Simulation summary

EAM (force field) run on FeNi5PdPt in P4/mmm finished: bulk modulus B0 = 166 GPa
WC run on Li2Be2PBi in P4mm finished: atomic volume = 16.0 Å³/atom